First-principles data

DFT-r2SCAN run on zirconium disilicide (space group Cmcm), migration of the boron interstitial, ground state B on an Si site with that Si atom ejected, highest saddle for diffusion in the (010) plane, B coordinated by 2 Si and 1 Zr, host Si relaxed off lattice sites finished: partial charge on boron from Bader analysis = -1.60 e, QTAIM atomic basin volume of B = 13.7 Å^3